{"formula": "Pd8Au2AlIn", "sg": "P-1", "xc": "optB88-vdW", "remark": "doubtful: it includes the strain energy of another functional's geometry", "formation energy from the elements [eV/atom]": -0.4}
{"formula": "Cu4Zn2Si2SeS7", "sg": "Pm", "xc": "HSE06", "average bond length from S to its 4 closest atoms [angstrom]": 2.290, "average bond length from Se to its 4 closest atoms [angstrom]": 2.401}
{"formula": "Ga3P2As", "sg": "Imm2", "xc": "PBEsol", "V/N [Å³ per atom]": 21}
{"formula": "Ca2CO4", "sg": "Pnma", "xc": "TASK", "calculated E_g (direct) [eV]": 6.273}